Calculated properties

Calculations on a (111) superlattice of perovskite BaTiO3 and BaSnO3 (3 and 1 cation planes in turn, stress-free) with HSE06 on r2SCAN+rVV10 geometries (remark: not checked against measurements) yield an energy relative to 0.75 perovskite BaTiO3 + 0.25 perovskite BaSnO3 of 23.4 meV per formula unit. Calculations on the reaction CH3CH2CCH* → CH3CH2CC* + H* on Co/Si-terminated CoSi2(110) with harmonic transition-state theory on optB88-vdW//rev-vdW-DF2 (remark: the same calculation in rev-vdW-DF2 missed its lab check on barriers) yield a log10 of the forward rate constant in s⁻¹ (200 °C) of -4.3, a log10 of the forward rate constant in s⁻¹ (300 °C) of -1.2, a log10 of the forward rate constant in s⁻¹ (400 °C) of 1.0, a log10 of the backward rate constant in s⁻¹ (300 °C, per site at unit coverages) of 5.7 and a log10 of the reaction probability per collision from the gas (300 °C) of 0.0. With r2SCAN ΔSCF on r2SCAN+rVV10 geometries, we obtain for an N atom (bonded to 2 C and Si, and to Si of the surface) of intact adsorbed SiMe2(NMe2)2 on bare Si0.5Ge0.5(100), with buckled dimers (p(2×2)) (coverage 0.82 per nm²) (remark: its lab check passed, but had no case like this; one random arrangement of the alloy; at best metastable, as a reacted form is lower) a core-level N 1s binding energy (from the vacuum level of the adsorbate-free surface, calibrated to one measured line) of 405.15 eV. With HSE, we obtain for substitutional N on an O site near the amorphous Al2O3/amorphous InGa3Zn2O8 interface (5.2 Å from interface 1 in a-Al2O3, coordinated by 4 Al) (remark: one site in one model; this method missed its lab check) an isotropic N-14 hyperfine coupling of the atom with the most spin (charge state +3) of 18.8 MHz. With r²SCAN, we obtain for Ni at the fcc Cu Σ9 (114)[1-10] symmetric tilt GB (solute swapped for a Cu atom 0.6 Å from the plane of the boundary, one per 1.08 nm² of boundary area) (remark: this method missed its lab check) a segregation energy from a substitutional site in bulk Cu (negative if bound) of 0.03 eV. Calculations on rock salt AlN with Sb on 4.17% of the cation sites (stress-free, one quasi-random Al46Sb2N48 cell) with HSE06 on r2SCAN+rVV10 geometries (remark: this method missed its lab check) yield a theoretical band gap (counting any defect levels) of 3.0 eV. Calculations on HCHO* → HCO* + H* on Ru(0001) precovered with 1.3 dmpd nm⁻² (1.59 nm² cell, dmpd: 2,4-dimethylpentadienyl) with optB88-vdW//rev-vdW-DF2 (remark: the same calculation in rev-vdW-DF2 missed its lab check on clean surfaces' barriers; the clean surface's cell may differ in width) yield an energy of the transition state less that on the clean surface, both relative to the gas of 0.08 eV. With LAK ΔSCF on r2SCAN geometries, we obtain for a Ga atom (neighbours O at 1.90, 1.90, 1.94 and 2.03 Å; H at 1.66 Å; nearest metal Ga at 2.82 Å; 1.66 Å from the defect) at an O vacancy holding one H (charge -1; as H on metal; the missing O was bonded to 2 Ga and 1 Zn; nearest metals Ga at 1.4 Å, Zn at 1.9 Å, Ga at 2.3 Å, Ga at 3.0 Å and Zn at 3.4 Å) in amorphous InGaZnO4 (remark: not checked against measurements; a learned potential made the glass; it may ionize in a larger cell; metals trap two of the electrons, and in HSE06 such forms are almost never as stable as charge +1; without the cell's charged background, about 0.2 eV higher per unit of positive charge) a core-level Ga 2p binding-energy shift (relative to its element's mean in the defect-free film) of -0.20 eV. With BEEF-vdW on rescaled rev-vdW-DF2 geometries, we obtain for an adsorbed atomic N layer on the Mo(111) face (N coverage of 9.7 atoms/nm²) (remark: the same calculation in rev-vdW-DF2 missed its lab check on pure metals; the layer reconstructs the surface, and other reconstructions may be lower) a mean adsorption energy per N atom (N taken from gaseous NH3 minus 3/2 H2, negative if exothermic) of -0.38 eV. Calculations on a Ga atom (neighbours O at 1.79, 1.83 and 1.88 Å; H at 1.65 Å; nearest metal Ga at 2.96 Å; 1.65 Å from the defect) at an O vacancy holding two H (charge +2; as one H on metal and a hydroxyl; the missing O was bonded to 2 Ga; nearest metals Ga at 1.8 Å, Ga at 2.0 Å, Ga at 2.7 Å, In at 3.3 Å and In at 3.5 Å) in amorphous In-Ga-O with In:Ga = 1:2 with r²SCAN (remark: such values missed their lab check; a learned potential made the glass; the sign means little, as η is near 1) yield a quadrupole coupling C_Q of ⁷¹Ga of 23.3 MHz and a field-gradient asymmetry η of 0.98. Calculations on N on Si's site near the interface of nitrided SiO2 on Si(001) (7.6 angstroms inside the silicon from interface 1) with HSE (remark: one site in one model; shallow levels aren't counted) yield a stable charge with the Fermi level at the VBM of Si of 1 e and a stable charge with the Fermi level at the CBM of Si of -1 e. With r2SCAN+rVV10, we obtain for the reaction B(C2H5)3(g) + H* → B(C2H5)2* + C2H6(g) (exchange with a surface group; the molecule's C atom bonds to the surface group's H atom, and the rest of the molecule stays on the surface) at a surface Ga atom on H-covered GaN(0001) (H on three top atoms in four, 1.05 nm² cell) a zero-point correction to the activation barrier (from the adsorbed state) of 0.03 eV, a zero-point correction to the transition-state energy (relative to the separated reactants) of 0.02 eV, a zero-point correction to the adsorption energy before reaction of -0.01 eV and a zero-point correction to the reaction energy (from the separated reactants to the separated products) of 0.04 eV. With HSE, we obtain for S on N's site next to Si on Al's site in wurtzite AlN (P63mc) (in its lowest form at each charge) (remark: not checked against measurements) a relaxation volume (charge 0) of 13.2 Å³, a slope of the formation energy with tensile biaxial strain in the (001) plane (charge 0) of -207 meV/%, a slope of the formation energy with tensile strain under uniaxial stress along [100] (charge 0, minimum over orientations) of -93 meV/% and a slope of the formation energy with tensile strain under uniaxial stress along [100] (charge 0, maximum over orientations) of -34 meV/%. Calculations on the reaction SiBr3CH3* → SiBr3* + CH3* on Si/Ti-terminated C54-TiSi2(131) (axes a < b < c) with r2SCAN+rVV10//rev-vdW-DF2 (remark: not checked against measurements) yield a reaction energy (each species adsorbed separately) of -1.11 eV. With r²SCAN, we obtain for Sb_i in a-Si:H ([H] = 10 at.%) (in the -1 charge state, mean over the most stable site of each cell) (remark: this method missed its lab check; a learned potential made the glass) a distance from Sb to its nearest atom of 2.55 Å. With rev-vdW-DF2//r2SCAN+rVV10, we obtain for the reaction Al* + 3 F* + 3 CH3SH(g) → Al vacancy + Al(SCH3)3(g) + 3 HF(g) at a top Al atom (originally bonded to 3 O and 3 F) on fluorinated alpha-Al2O3(0001), 15.3 F/nm² (1.37 nm² surface cell) (remark: r2SCAN+rVV10 missed its lab check on which materials etch) an overall reaction energy per atom removed of 6.21 eV. Calculations on a shorted capacitor of wurtzite AlN (0001) between V(111) electrodes (8 cation planes thick, bcc V strained to fit the film, abrupt single-domain model) with r2SCAN+rVV10 (remark: not checked against measurements; an electrode reconstructed) yield an out-of-plane electric field in the film (negative if it opposes the polarization) of -1.4 MV/cm. With r2SCAN+rVV10, we obtain for the reaction H2S(g) → SH* + H* (dissociative adsorption; SH goes to the Ga atom and H to the As atom) at two top atoms that face each other across a trough (bare Ga and bare As) on clean (110) surface of GaAs (1.35 nm² surface cell) a length of the new S-Ga bond in the product of 2.27 Å and a length of the new H-As bond in the product of 1.51 Å. Calculations on Ge on Zr's site next to Nb on Zr's site in monoclinic ZrO2 (P21/c) (charge +1, atom: Ge with 6 O at 1.86 to 2.15 Å, part of the defect) with HSE06 ΔSCF on r2SCAN geometries (remark: such values missed their lab check) yield a core-level Ge 2p binding-energy shift (relative to Ge on Zr's site at charge 0) of 0.15 eV. With HSE, we obtain for an O atom (bonded to 3 Ga at 1.93 to 2.04 Å; 3.7 Å from the defect's centre; 4.0 Å into the amorphous InGa3Zn2O8 from the other interface) at an O vacancy with added 2 H (charge +4; 6.2 Å into the amorphous InGa3Zn2O8 from the interface) in a stack of non-crystalline HfO2 layer over a non-crystalline InGa3Zn2O8 underlayer (remark: one small model of the interface; includes a wider rearrangement of the stack; atoms move off their sites; the passivant doesn't stay bonded at the defect) an intrinsic-atomic-orbital (IAO) charge of O (ground state) of -0.79 e. With LAK on r2SCAN geometries, we obtain for an O atom (bonded to 1 In, 1 Ga and 1 Zn at 1.84 to 2.19 Å) in amorphous InGaZnO_x (In/Ga/Zn molar ratio 2/3/1) (sample 8, generated by quenching, no defect introduced) (remark: such values missed their lab check; a learned potential made the glass) a quadrupole coupling C_Q of ¹⁷O of 3.73 MHz. Calculations on a Ga atom (bonded to 2 N at 2.14 to 2.17 Å with an angle of 96°; 2.3 Å from the defect's centre; 0.2 Å into the GaN from the interface at the Ga face (0001) of GaN) at an N vacancy (charge -1; 1.3 Å into the GaN from the interface at the Ga face (0001) of GaN) in a stack of SiO2 on the polar faces of GaN with HSE (remark: one small model of the interface; atoms move off their sites) yield an intrinsic-atomic-orbital (IAO) charge of Ga (ground state) of 0.36 e. Calculations on a complex of Si-site Ga and Si-site Sc in 4H-carborundum (ground-state structure at each charge state q) with HSE (remark: not checked against measurements) yield a change in formation energy at a hydrostatic volume change of -1.5% (charge -1, Fermi level at the valence band top) of 297 meV, a change in formation energy at a hydrostatic volume change of +1.5% (charge -1, Fermi level at the valence band top) of -292 meV, a change in formation energy at -2% biaxial strain in the (001) plane (charge -1, Fermi level at the valence band top) of 763 meV, a change in formation energy at +2% biaxial strain in the (001) plane (charge -1, Fermi level at the valence band top) of -956 meV, a change in formation energy at -1% strain under uniaxial stress along [100] in the most favourable orientation (charge -1, Fermi level at the valence band top) of 91 meV and a change in formation energy at +1% strain under uniaxial stress along [100] in the most favourable orientation (charge -1, Fermi level at the valence band top) of -217 meV. With rev-vdW-DF2, we obtain for an ordered monolayer of the alkyne C10H18 (R-C≡CH → RCC* + ½ H2, R = octyl) on uncoated RuAl(110) substrate (remark: this kind of calculation missed its lab check; r2SCAN+rVV10's magnetism here may be an artefact) a packing density with the lowest energy per molecule (out of 3.19, 3.99 and 5.32) of 3.99 molecules/nm². Calculations on an O atom (bonded to 3 Ga; 3.20 Å from the defect) at an O vacancy with one H 3.0 Å away (charge -1; as H on metal; the missing O was bonded to 3 Ga; the metals nearest to the vacant site are Ga at 1.4 Å, Ga at 1.7 Å, Ga at 2.2 Å, Ga at 3.5 Å and Ga at 3.5 Å) in amorphous In-Ga-O with In:Ga = 1:5 with r²SCAN (remark: such values missed their lab check; a learned potential made the glass; metals trap two of the electrons, and in HSE06 such forms are almost never as stable as charge +1; includes a lasting rearrangement of the glass) yield a quadrupole coupling C_Q of ¹⁷O of 4.32 MHz and a field-gradient asymmetry η of 0.77. Calculations on the ligand-exchange pathway from NbH2Cl3 + BH3 to NbH3Cl2 + BH2Cl in the gas phase with ωB97M-V//ωB97X-D3(BJ) (remark: not checked against measurements) yield a reaction enthalpy at 298 K of 24.3 kJ/mol, a Gibbs energy of reaction at 100 °C and 1 bar of 21.6 kJ/mol, a Gibbs energy of reaction at 200 °C and 1 bar of 20.5 kJ/mol, a Gibbs energy of reaction at 300 °C and 1 bar of 19.4 kJ/mol and a Gibbs energy of reaction at 400 °C and 1 bar of 18.3 kJ/mol. With DD-PBE0 on HSE06 geometries, we obtain for a complex of a substitutional Ga dopant and a substitutional S dopant in elemental silicon (charge 0, spin 1/2, about C3v symmetry, nucleus: Si with 4 Si at 2.36 Å, 5.88 Å from the atom with the most spin, mean of 3 alike) (remark: probably depends on the cell's size) a net spin on the atom (in its Voronoi cell) of 0.005 electrons. Calculations on dissociation of adsorbed HBr into adsorbed Br and H on Si-terminated NbSi2(10-12) precovered with 6.5 Br per nm² (surface cell area 1.53 nm²) with optB88-vdW//rev-vdW-DF2 (remark: the same calculation in rev-vdW-DF2 missed its lab check on clean surfaces' barriers; the surface itself rearranges; the clean surface's value is doubtful) yield an energy of the transition state less that on the clean surface, both relative to the gas of 0.56 eV. With r2SCAN+rVV10, we obtain for the reaction Si-O + H2 → Si-H + H-O of one molecule with one Si-O bond in densified vitreous SiO2 (pre-reaction complex at a representative 1.61 Å Si–O bond, attacked Si coordinated by 4 O, leaving O by 2 Si at 142° to that bond) (remark: the glass is a bond-switching model) a Bader charge of the attacked Si of 3.27 e, a Bader charge of the leaving O of -1.63 e, a Bader charge of the molecule's attacking H of 0.02 e and a Bader charge of the transferred H of -0.02 e. With PBEsol on HSE06 geometries, we obtain for Ta on Hf's site in HfO2 (Pca21) (charge 0, spin 1/2, about C1 symmetry, nucleus: Ta with 7 O at 2.02 to 2.25 Å, part of the defect and with the most spin) (remark: transition-metal guests' couplings missed their lab check; much of the isotropic part may be the PAW potential's error; the PAW potential made test molecules' isotropic parts too large; the electron may be partly the host's own; the orbital term is left out, and may be large; the isotropic part lacks core polarization) an isotropic ¹⁸¹Ta hyperfine coupling a of -276 MHz. Calculations on cadmium(II) sulfide (P6_3mc, no. 186) (B4 structure, fully relaxed (pure) shear in the (10-10)[-12-10] system) with r²SCAN yield a strain normal to the plane (at 21% shear strain) of 2.3 %, a strain normal to the plane (at 24.5% shear strain) of 2.7 %, a strain normal to the plane (at 26.3% shear strain) of 2.9 %, a strain normal to the plane (at 28% shear strain) of 3.1 %, a strain normal to the plane (at 29.8% shear strain) of 3.2 % and a strain normal to the plane (at 31.5% shear strain) of 3.4 %. Calculations on Si3H8* → SiH3SiH2SiH2* + H* on Br-precovered, Si-terminated tetragonal WSi2(112) (6.4 Br/nm²) (surface cell area 1.24 nm²) with optB88-vdW//rev-vdW-DF2 (remark: the same calculation in rev-vdW-DF2 missed its lab check on clean surfaces' barriers; the layer has a lower arrangement that the search missed; the surface itself rearranges; the layer rearranges into a higher form than its reference, and a lower one may exist; the saddle is mainly another motion than the bond's breaking) yield an energy of the transition state relative to the gas-phase reactant of 0.81 eV.